Computed values

HSE06 predicts that a Mg–vacancy defect pair (MgAl–VAl) in AlN (charge 0, spin 1, about Cs symmetry, nucleus: Al with 4 N at 1.87 to 1.88 Å, 3.81 Å from the atom with the most spin, mean of 2 alike) (remark: the ground state is unsure; may be spin-contaminated) has an aluminum-27 nuclear quadrupole coupling eQV_zz/h of 3.30 MHz, a nuclear quadrupole coupling asymmetry η of 0.68, a net spin within the atom's Voronoi cell of 0.001 electrons, a PAW-sphere s spin population of the atom of -0.003 electrons, a l = 1 component of the spin population in the atom's PAW sphere of -0.005 electrons and a d contribution to the site's PAW-sphere spin magnetisation of 0.005 electrons.